Simulation summary

Calculations on Rb4Al2InGa3 (space group Cm) with hybrid DFT (HSE06) yield a theoretical electronic band gap of 0.5 eV.
With DFT (r2SCAN), we obtain for K2Pb2Ge2O7 (space group P-3) a theoretical electronic band gap of 3.5 eV.
With HSE12s, we obtain for a (101) slab of Ca2LaZn3 (space group P4/mmm) (10.3 Å slab) a theoretical electronic band gap of 0.0 eV.
With WC, we obtain for Cd2HgTe3 (space group Cmc21) (remark: doubtful: the gap is so narrow that the bands may be crossed or inverted) a theoretical electronic band gap of 0.1 eV.
Calculations on Y2ZnIn (space group P4/mmm) with hybrid DFT (HSE06) yield a theoretical electronic band gap of 0.0 eV.
Calculations on a (10-11) slab of Mg6PtAg2 (space group P-3m1) (14.7 Å slab) with hybrid DFT (HSE06) yield a theoretical electronic band gap of 0.0 eV.
Calculations on a (001) slab of BeP2 (space group C2/c) (7.5 Å slab) with HISS yield a theoretical electronic band gap of 1.5 eV.
With hybrid DFT (HSE06), we obtain for a (001) slab of TaRh2 (space group I41/amd) (6.0 Å slab) a theoretical electronic band gap of 0.0 eV.